First-principles data

Task: estimate the CCSD(T)//PBE0-D3(BJ) result for the gas-phase reaction B(CF3)Cl2 → BCl2 + CF3 (remark: not checked against measurements).
Answer: bond dissociation enthalpy at 298 K 416.7 kJ/mol

Task: estimate the ωB97M-V//r2SCAN+rVV10 result for the etch reaction ScF3(s) + 3 HI(g) → ScI3(g) + 3 HF(g) of crystalline ScF3 (space group Pm-3m) (remark: only r2SCAN+rVV10 has a lab check's verdict).
Answer: overall reaction energy per atom removed 4.52 eV

Task: estimate the LC-ωPBE-D3(BJ)/SMD//B3LYP-D4 result for Ge-O bond breaking by HF2⁻(aq) in GeO2 modeled as a Ge(OH)2F-OGe(OH)3 cluster (3 further explicit waters, etchant at 1 mol/L, associative path) (remark: this method missed its lab check).
Answer: Gibbs energy barrier at 25 °C (largest rise from the reactants or any minimum reached first) 36.0 kJ/mol and log10 of the Eyring rate per bond in s⁻¹ (25 °C, 1 mol/L of etchant) 6.5

Q: What does DFT-LDA give for HfO2 with the tetragonal P42/nmc structure (clamped to the polar phase's (011) plane at +2% biaxial strain, in its own lowest orientation) (remark: the same calculation in r2SCAN+rVV10 missed its lab check; the tetragonal cell is distorted, and is tetragonal only on average)?
A: The energy relative to the polar Pca21 film is 72.5 meV per formula unit.